Computed values

Crystal, System, Functional, Remark, Anharmonic wavenumber (Morse estimate) [cm-1]
α-cristobalite SiO₂(101) with a single-silanol density of 4.9 nm⁻², "band of the S-H stretch of weakly hydrogen-bonded SH bonded to Mo (one mode per cell) at the reacting site after the step O-MoOCl3* + H2S → O-MoOCl2(SH)* + HCl (earlier: MoOCl4 binds at O-H and loses Cl as HCl), cell area 1.6 nm²", r2SCAN+rVV10, such values missed their lab check in r2SCAN+rVV10; the product may have lower forms; rough for a hydrogen-bonded group, 2518